Relaxed structures from a DFT study of randomly placed Sn atoms on W sites in W (Im-3m); 6.0 per 100 lattice sites

They can include metastable forms, forms that only their symmetry keeps from distorting, and reference structures, such as a clean host or a free molecule. Many lattices were held, and may come from another functional. Learned potentials proposed many of the starting structures, and made any amorphous part.

A periodic cell (12 Sn and 188 W atoms), relaxed in PBEsol with the lattice free:
200
Lattice="-3.1621 -6.3232 -12.6406 3.159 -12.6333 6.3145 -14.2137 -1.579 4.7353" pbc="T T T"
W -4.744 -7.918 -11.05
W -3.154 -6.324 -9.481
W -3.123 -9.451 -9.423
W -6.356 -9.45 -9.448
W -6.283 -6.36 -9.439
W -7.91 -11.064 -7.892
W -1.572 -11.054 -7.885
W -4.735 -11.041 -7.904
W -14.213 -7.917 -7.895
W -11.054 -7.902 -7.908
W -7.897 -7.917 -7.892
W -4.739 -7.889 -7.889
W -1.583 -7.899 -7.889
W -4.738 -4.736 -7.894
W -1.543 -14.177 -7.848
W -3.123 -15.766 -6.37
W -12.676 -6.351 -6.359
W -6.33 -15.797 -6.319
W -12.62 -12.692 -6.293
W -9.517 -12.592 -6.282
W -6.294 -12.593 -6.274
W -3.156 -12.624 -6.318
W -12.598 -9.464 -6.279
W -9.471 -9.477 -6.313
W -6.327 -9.471 -6.318
W -3.162 -9.481 -6.305
W -15.82 -9.429 -6.284
W -9.438 -6.359 -6.337
W -6.311 -6.332 -6.31
W -3.16 -6.331 -6.334
W -7.908 -14.213 -4.756
W -14.203 -11.059 -4.754
W -4.738 -11.062 -4.753
W -1.589 -11.054 -4.761
W -11.057 -7.897 -4.765
W -7.894 -7.903 -4.761
W -1.579 -7.913 -4.755
W -7.903 -4.744 -4.762
W -7.884 -17.386 -4.727
Sn -4.747 -17.401 -4.748
W -1.589 -17.395 -4.742
W -14.2 -14.21 -4.744
W -11.06 -14.208 -4.732
W -4.746 -14.23 -4.736
W -1.577 -14.218 -4.73
W -11.05 -11.047 -4.744
W -7.898 -11.049 -4.741
W -14.222 -7.897 -4.735
W -4.746 -7.908 -4.749
W -4.751 -4.758 -4.748
W -1.569 -4.757 -4.736
W -9.482 -18.946 -3.169
W -12.626 -15.784 -3.158
W -9.482 -15.799 -3.16
W -3.169 -15.802 -3.18
W 0.038 -15.842 -3.207
W -9.48 -12.653 -3.164
W -12.64 -12.638 -3.165
W -6.325 -12.634 -3.161
W -3.199 -12.599 -3.205
W 0.036 -12.598 -3.211
W -12.653 -9.485 -3.157
W -9.482 -9.502 -3.16
W -6.312 -9.477 -3.178
W -3.16 -9.47 -3.164
W -0.005 -9.471 -3.164
W -3.203 -6.357 -3.21
W -15.797 -6.338 -3.159
W -6.312 -6.317 -3.175
W -6.313 -3.159 -3.153
W -3.201 -3.116 -3.195
W -6.369 -18.997 -3.123
W -6.364 -15.767 -3.134
W -12.687 -6.36 -3.14
W -9.442 -6.351 -3.109
W -11.129 -7.907 -1.66
W -7.816 -7.904 -1.654
W -14.208 -20.513 -1.572
W -14.201 -17.376 -1.58
W -11.062 -17.39 -1.583
W -7.908 -17.376 -1.569
W -4.746 -17.39 -1.608
W -14.21 -14.212 -1.593
W -11.06 -14.229 -1.591
W -7.893 -14.218 -1.6
W -4.738 -14.217 -1.586
Sn -1.604 -14.242 -1.612
W -14.227 -11.059 -1.597
W -11.092 -11.108 -1.634
W -7.86 -11.102 -1.623
W -4.746 -11.054 -1.592
W -1.619 -11.013 -1.629
W -14.235 -7.904 -1.593
W -4.727 -7.909 -1.58
W -1.577 -7.891 -1.602
W -14.22 -4.753 -1.593
W -11.097 -4.707 -1.629
W -7.852 -4.701 -1.619
W -4.73 -4.739 -1.593
Sn -1.582 -4.735 -1.614
W -1.586 -1.6 -1.577
W -12.653 -18.947 -0.017
W -12.636 -15.798 -0.02
W -9.514 -15.751 -0.046
W -6.295 -15.762 -0.038
W -3.192 -15.837 0.03
W 0.032 -15.839 0.019
W -12.643 -12.643 -0.021
W -9.485 -12.621 -0.005
W -6.321 -12.642 -0.009
W -3.209 -12.596 0.025
Sn 0.051 -12.578 0.049
W -12.628 -9.492 -0.008
Sn -9.471 -9.504 -0.013
W -6.322 -9.489 -0.017
W -3.183 -9.475 -0.018
W -0.009 -9.499 0.006
W -3.242 -6.381 -0.02
W 0.067 -6.403 -0.017
W -12.625 -6.306 -0.016
Sn -9.476 -6.294 -0.008
W -6.339 -6.311 -0.018
W -9.475 -3.167 -0.005
W -6.33 -3.154 -0.002
W -3.233 -3.099 -0.001
W 0.077 -3.081 -0.002
W -14.2 -7.944 1.519
W -1.61 -7.847 1.545
W -14.18 -4.717 1.518
W -11.042 -17.369 1.568
Sn -7.898 -17.379 1.575
W 1.616 -14.252 1.608
W -11.053 -14.214 1.554
W -7.899 -14.234 1.555
W -4.75 -14.21 1.579
W -1.622 -14.246 1.593
W -11.087 -11.102 1.591
W -7.862 -11.113 1.599
W -4.752 -11.06 1.565
W -1.657 -11.046 1.581
W -11.118 -7.907 1.642
W -7.824 -7.904 1.637
W -4.728 -7.902 1.581
W -11.082 -4.704 1.612
W -7.846 -4.7 1.603
W -4.721 -4.723 1.578
Sn -1.567 -4.729 1.592
W -7.897 -1.581 1.574
W -4.751 -1.563 1.583
W -12.618 -15.835 3.11
W -12.601 -12.596 3.109
W -6.309 -12.641 3.148
W -0.007 -12.614 3.148
W -12.638 -9.483 3.147
W -9.488 -9.484 3.134
W -6.345 -9.515 3.119
W -3.135 -9.511 3.116
W -12.682 -6.356 3.122
W -9.451 -6.334 3.106
W -6.345 -6.279 3.127
W -12.67 -3.117 3.125
W -9.434 -3.112 3.134
W -9.514 -15.765 3.173
W -6.274 -15.758 3.172
W -9.462 -12.637 3.161
W -3.179 -12.647 3.157
Sn -0.003 -9.465 3.168
W 0.043 -6.362 3.198
W -3.165 -6.307 3.162
W -6.314 -3.154 3.163
W -11.089 -14.246 4.697
W -7.857 -14.235 4.692
W -4.725 -14.201 4.733
W -1.59 -14.22 4.73
W -4.743 -11.054 4.731
W -11.071 -11.001 4.696
W -7.865 -11.025 4.702
W -11.027 -7.877 4.746
Sn -4.762 -7.894 4.74
Sn -11.057 -4.737 4.735
W -7.909 -4.73 4.746
W -1.61 -11.095 4.789
W 1.617 -11.095 4.783
W -7.876 -7.893 4.755
W -1.636 -7.861 4.781
W -9.47 -15.774 6.301
W -6.333 -12.653 6.308
W -3.2 -12.678 6.285
W 0.045 -12.663 6.273
W -12.529 -12.6 6.334
Sn -9.469 -12.629 6.315
W -9.474 -9.491 6.302
W -12.593 -9.437 6.282
W -6.36 -9.507 6.353
W -12.678 -6.337 6.362
W -11.078 -14.243 7.93
W -7.858 -14.226 7.924
W -11.082 -11.014 7.941
W -7.858 -11.013 7.935
W -9.467 -12.627 9.477

A periodic cell (12 Sn and 188 W atoms), relaxed in PBEsol with the lattice free:
200
Lattice="0.0032 -6.3111 -12.6495 -12.6342 -6.3173 3.1687 -6.3138 12.6325 -6.3283" pbc="T T T"
W -6.317 6.285 -18.926
W -7.886 4.731 -17.36
Sn -12.626 -0.002 -15.769
W -9.468 -0.02 -15.796
W -6.317 0.018 -15.801
W -3.159 0.02 -15.802
W -12.647 3.105 -15.753
W -9.409 3.109 -15.759
W -6.289 3.155 -15.801
W -6.305 6.316 -15.812
W -15.742 -0.027 -15.745
W -17.383 -1.584 -14.206
W -14.248 -1.623 -14.169
W -11.011 -1.608 -14.176
W -4.727 -1.575 -14.237
W -7.885 -1.544 -14.229
W -17.371 1.586 -14.201
W -14.241 1.613 -14.163
W -11.009 1.605 -14.164
W -7.873 1.581 -14.219
W -4.732 1.57 -14.224
W -11.043 4.744 -14.225
W -7.882 4.738 -14.219
W -4.726 4.725 -14.229
W -6.314 3.152 -12.654
W -6.345 6.273 -12.702
W -12.662 -6.277 -12.596
W -9.446 -6.267 -12.605
Sn -6.399 -6.296 -12.631
W -3.12 -6.305 -12.619
W -15.783 -3.162 -12.635
W -12.623 -3.153 -12.629
W -9.481 -3.134 -12.628
W -6.35 -3.108 -12.609
W -3.126 -3.096 -12.614
W -15.794 -0.01 -12.627
W -12.629 0.003 -12.642
W -9.462 0 -12.635
W -6.307 0.009 -12.641
W -3.151 0.018 -12.647
W -15.79 3.163 -12.634
W -12.628 3.167 -12.631
W -9.464 3.158 -12.628
W -9.474 6.311 -12.647
W -14.216 -7.867 -11.052
W -14.213 -4.726 -11.058
W -11.052 -1.579 -11.051
W -7.894 -1.562 -11.066
W -4.732 -1.55 -11.055
W -1.576 -1.569 -11.066
W -17.375 1.572 -11.065
W -14.201 1.576 -11.06
W -11.046 1.578 -11.052
W -7.89 1.573 -11.08
W -4.734 1.59 -11.074
W -14.205 4.741 -11.082
W -11.051 4.728 -11.09
W -7.904 4.722 -11.071
W -4.737 4.751 -11.065
W -7.852 7.852 -11.127
Sn -4.695 -7.951 -11.007
W -11.061 -7.901 -11.049
W -7.926 -7.92 -11.003
W -11.066 -4.734 -11.047
W -7.942 -4.689 -11.005
W -4.697 -4.684 -11.03
W -1.565 -4.728 -11.045
W -14.207 -1.58 -11.049
W -12.634 -6.307 -9.47
W -9.489 -6.299 -9.466
W -15.789 -3.162 -9.489
W -12.629 -3.155 -9.483
W -9.475 -3.148 -9.482
W -6.315 -3.139 -9.467
W -3.156 -3.145 -9.475
W -15.75 -0.035 -9.526
W -12.621 0 -9.494
W -9.477 0.009 -9.478
W -6.318 -0.004 -9.489
W -3.164 -0.004 -9.501
W -6.352 3.115 -9.53
W -15.751 3.189 -9.534
W -12.613 3.152 -9.501
W -9.471 3.164 -9.491
W -12.642 6.312 -9.487
W -9.487 6.324 -9.498
W -6.393 6.316 -9.499
W -12.656 -9.436 -9.426
W -9.447 -9.413 -9.407
W -6.357 -6.293 -9.437
W -3.115 -6.281 -9.429
W -6.36 9.523 -9.449
W -14.237 4.699 -7.967
W -11.005 4.693 -7.956
W -11.063 -7.876 -7.891
W -7.901 -7.884 -7.875
W -14.21 -4.746 -7.91
W -11.052 -4.727 -7.905
W -7.897 -4.736 -7.889
W -4.735 -4.733 -7.913
W -1.583 -4.733 -7.92
W -14.196 -1.584 -7.909
W -11.056 -1.572 -7.911
W -7.891 -1.579 -7.924
W -4.737 -1.569 -7.92
W -1.579 -1.568 -7.942
Sn -17.37 1.58 -7.908
W -14.212 1.575 -7.905
W -11.063 1.572 -7.915
W -7.902 1.58 -7.931
W -4.733 1.59 -7.911
W -17.344 4.69 -7.948
W -7.874 4.732 -7.906
Sn -4.735 4.748 -7.92
W -11.043 7.889 -7.931
W -7.857 7.86 -7.862
W -15.749 -3.2 -6.363
W -0.021 -3.132 -6.381
W -6.31 -0.005 -6.351
W -3.166 0.006 -6.366
W -15.74 6.282 -6.368
W -9.428 9.424 -6.356
W -12.636 -9.466 -6.315
W -12.631 -6.304 -6.312
W -9.473 -6.317 -6.323
W -6.309 -6.309 -6.314
W -12.626 -3.152 -6.344
W -9.482 -3.164 -6.346
W -6.323 -3.156 -6.34
W -3.179 -3.158 -6.343
W -15.698 0.003 -6.324
W -12.614 0.015 -6.344
W -9.463 0.004 -6.332
W -6.347 3.131 -6.316
W -3.129 3.13 -6.311
W -15.767 3.182 -6.285
W -12.63 3.17 -6.337
W -9.48 3.158 -6.332
Sn -12.635 6.301 -6.34
W -9.494 6.306 -6.328
W -6.359 6.348 -6.278
W -6.302 9.465 -6.3
W -1.594 -1.576 -4.859
W -11.053 -7.889 -4.753
W -11.056 -4.75 -4.768
W -4.764 -4.774 -4.798
W -14.207 -4.738 -4.761
W -7.9 -4.747 -4.76
W -11.104 -1.613 -4.792
W -7.861 -1.608 -4.812
W -4.771 -1.546 -4.8
W -11.079 1.605 -4.788
W -7.857 1.634 -4.814
W -4.739 1.586 -4.75
W -1.62 1.61 -4.801
W -4.716 4.749 -4.762
W -14.232 -1.578 -4.743
W -17.353 1.565 -4.742
W -14.201 1.573 -4.734
W -17.35 4.695 -4.7
W -14.264 4.658 -4.733
W -10.972 4.686 -4.739
W -7.879 4.752 -4.744
W -14.289 7.937 -4.727
W -7.873 7.89 -4.725
W -4.735 7.9 -4.736
W -10.988 7.958 -4.719
W -12.642 -6.318 -3.173
W -9.485 -6.313 -3.189
W -12.657 -3.197 -3.214
W -9.433 -3.187 -3.223
W -6.292 -3.168 -3.192
Sn -3.139 -3.155 -3.184
W -12.653 0.049 -3.2
Sn -9.433 0.043 -3.214
W -6.35 -0.021 -3.221
W -3.133 -0.037 -3.225
W -12.636 3.178 -3.151
W -9.478 3.157 -3.165
W -6.339 3.219 -3.199
W -3.134 3.212 -3.213
W -15.761 0.045 -3.115
W -15.796 3.147 -3.143
W -11.026 -4.715 -1.626
W -7.921 -4.728 -1.641
W -14.192 -1.563 -1.577
W -7.921 -1.647 -1.577
W -4.756 -1.558 -1.576
W -14.22 1.572 -1.566
Sn -4.696 1.629 -1.633
W -7.895 1.686 -1.599
Sn -11.095 -1.619 -1.542
W -1.572 -1.573 -1.491
W -11.095 1.614 -1.541
W -1.632 1.625 -1.538
Sn -12.679 -6.349 -0.035
W -12.716 -3.178 0.014
W -9.417 -3.16 0.013
W -6.333 -3.227 -0.033
Sn -11.009 -4.71 1.647

A periodic cell (12 Sn and 188 W atoms), relaxed in PBEsol with the lattice free:
200
Lattice="-0.0021 12.6439 6.3234 0.0008 6.3163 -12.6354 -15.7969 0.0017 0.0019" pbc="T T T"
W -14.159 7.849 -11.11
W -1.608 7.827 -11.108
W -11.038 7.891 -11.058
W -7.907 7.887 -11.067
W -4.758 7.894 -11.063
W -15.792 6.329 -9.471
W -12.622 6.319 -9.473
W -9.477 6.313 -9.479
W -6.324 6.306 -9.467
W -3.161 6.298 -9.485
Sn -15.763 9.398 -9.518
W -3.171 9.382 -9.486
W -12.626 9.462 -9.476
W -9.495 9.469 -9.473
W -9.477 12.63 -9.464
W -6.37 9.438 -9.442
W -6.37 12.683 -9.428
W -14.208 14.226 -7.976
W -7.928 4.711 -7.934
W -4.711 4.7 -7.918
W -1.579 4.742 -7.882
W -14.251 4.77 -7.921
W -11.026 4.788 -7.919
W -14.164 7.846 -7.868
W -1.612 7.845 -7.851
W -11.05 7.906 -7.897
W -7.94 7.928 -7.923
W -4.718 7.92 -7.922
W -14.133 11.033 -7.906
W -11.04 11.049 -7.897
W -7.898 11.069 -7.899
W -4.757 11.072 -7.898
Sn -1.667 11.057 -7.897
W -11.015 14.181 -7.931
W -7.901 14.229 -7.896
W -4.767 14.241 -7.897
W -1.613 14.269 -7.922
W -15.783 3.153 -6.299
Sn -12.641 3.17 -6.299
W -9.499 3.155 -6.307
W -6.328 3.167 -6.318
W -12.621 6.312 -6.298
W -9.468 6.324 -6.311
Sn -6.318 6.319 -6.307
W -3.167 6.304 -6.331
W -0.009 6.31 -6.304
W -15.753 9.446 -6.284
W -3.203 9.444 -6.283
W -12.612 9.468 -6.311
W -9.484 9.483 -6.327
W -6.333 9.468 -6.317
Sn -15.701 12.649 -6.306
W -9.492 12.641 -6.307
W -6.339 12.633 -6.312
W -12.635 12.652 -6.33
W -3.252 12.662 -6.29
Sn -12.637 15.817 -6.324
W -9.496 15.81 -6.317
W -6.341 15.803 -6.316
W -15.742 15.85 -6.343
W -3.205 15.858 -6.343
W -6.326 18.932 -6.31
W -11.084 11.015 -4.772
W -7.862 11.039 -4.789
W -7.846 14.26 -4.769
W -7.936 4.696 -4.709
W -4.7 4.695 -4.682
W -1.566 4.734 -4.744
W -14.255 4.784 -4.705
W -11.021 4.778 -4.696
W -14.211 7.897 -4.735
W -11.069 7.897 -4.741
W -7.952 7.925 -4.706
W -4.708 7.945 -4.687
W -1.558 7.89 -4.731
W -14.176 11.018 -4.684
W -1.616 11.033 -4.704
W -4.756 11.075 -4.742
W -11.047 14.217 -4.734
W -4.742 14.236 -4.721
Sn -1.625 14.276 -4.682
W -14.249 17.423 -4.698
W -11.018 17.42 -4.708
W -7.895 17.389 -4.737
W -4.757 17.398 -4.741
W -1.595 17.37 -4.727
W -14.207 14.239 -4.643
W -6.363 3.103 -3.195
W -3.111 3.107 -3.201
W -12.632 3.152 -3.173
W -9.482 3.152 -3.151
W -15.785 6.325 -3.157
W -6.407 6.319 -3.232
W -3.078 6.323 -3.228
W -15.79 9.478 -3.151
W -12.642 9.481 -3.155
W -9.497 9.497 -3.158
W -6.358 9.529 -3.188
W -3.117 9.523 -3.182
Sn -9.458 12.622 -3.152
W -9.476 15.787 -3.154
W -6.334 15.808 -3.151
W -15.795 3.156 -3.144
W -12.635 6.324 -3.131
W -9.494 6.334 -3.149
W -15.754 12.609 -3.105
W -12.603 12.632 -3.146
W -3.214 12.626 -3.099
W -6.343 12.659 -3.149
W -12.626 15.814 -3.139
W -3.217 15.849 -3.102
W -15.78 15.857 -3.102
W -14.215 1.575 -1.584
W -11.057 1.573 -1.57
W -7.911 1.566 -1.582
W -4.742 1.574 -1.589
W -1.567 1.562 -1.595
W -14.26 4.704 -1.612
W -11.008 4.698 -1.604
W -7.888 4.731 -1.575
Sn -4.742 4.708 -1.608
W -1.589 4.729 -1.598
W -14.261 7.948 -1.616
W -11.002 7.927 -1.613
W -7.886 7.904 -1.565
Sn -4.747 7.933 -1.575
W -1.586 7.914 -1.577
W -14.226 11.069 -1.56
W -4.736 11.057 -1.571
W -1.575 11.066 -1.56
W -14.253 14.19 -1.575
W -11.05 14.22 -1.558
W -4.742 14.206 -1.563
W -1.592 14.228 -1.571
W -11.104 11.029 -1.53
W -7.864 11.026 -1.525
W -7.856 14.253 -1.534
W -9.474 0.007 -0.002
W -15.778 3.147 0.001
W -6.395 3.078 0.008
W -3.086 3.076 -0.013
W -12.626 3.157 -0.015
W -9.488 3.15 0
W -15.76 6.325 -0.004
Sn -12.626 6.33 -0.011
W -9.512 6.319 0.006
W -6.443 6.359 0.034
W -3.042 6.361 0.017
W -15.793 9.493 0.003
W -12.635 9.485 0.018
W -9.481 9.483 0.012
W -6.362 9.532 0.048
W -3.119 9.54 0.041
W -12.645 12.643 0.012
W -9.476 12.632 0.001
W -0.005 12.629 0.011
W -6.313 12.663 0.015
W -3.162 12.656 0.022
W -3.152 15.798 0.011
W -1.626 4.776 1.535
W -14.227 4.732 1.566
W -11.008 4.708 1.609
W -7.889 4.738 1.591
Sn -4.747 4.744 1.602
W -14.254 7.939 1.597
W -11.02 7.949 1.61
W -7.908 7.911 1.591
W -4.744 7.897 1.572
W -1.577 7.927 1.575
W -14.218 11.066 1.576
W -11.051 11.071 1.583
W -7.905 11.067 1.599
W -4.746 11.064 1.587
W -1.578 11.074 1.589
W -14.258 14.184 1.627
W -11.024 14.19 1.634
W -7.893 14.204 1.585
W -4.741 14.204 1.578
W -1.588 14.215 1.568
W -12.614 6.32 3.131
W -15.766 6.361 3.124
W -0.009 9.506 3.14
W -3.162 6.414 3.167
W -12.634 9.494 3.171
W -9.473 9.494 3.161
W -6.323 9.496 3.172
W -3.165 9.504 3.158
W -12.634 12.643 3.158
W -9.475 12.646 3.159
W -6.327 12.634 3.16
W -3.161 12.632 3.166
W -0.005 12.647 3.162
W -14.255 11.116 4.693
W -11.011 11.097 4.698
W -7.885 11.066 4.746
W -4.745 11.075 4.736
W -1.595 11.074 4.739
W -12.634 12.639 6.316
W -3.167 12.63 6.316
W -0.01 12.646 6.311
